DFT results

r2SCAN+U predicts that monoclinic Ag2Ni(BO3)2 (C2/m, No. 12) has an atomic volume of 11 Å³/atom. r²SCAN predicts that MgCoGa (Imma) has an atomic volume of 15 Å³/atom.